Computed values

Q: What does r2SCAN+rVV10 give for a free-standing (001) film of 6 cation layers cut from polar orthorhombic (Pca21) Hf0.5Zr0.5O2 (polar axis c, Hf and Zr in alternate planes, 1×2 cell, with 2 × (OH⁻ added on the positive face and H⁺ added on the negative face), doped with 1 Ta for Hf and 1 N for O per 53 Å² cell, dopants in the outermost cation layer at the polarization's negative face) (remark: not checked against measurements)?
A: The shortest d(Ta–N) is 4.08 Å and the average change in the vectors between bonded atoms far from any dopant is 0.00 Å.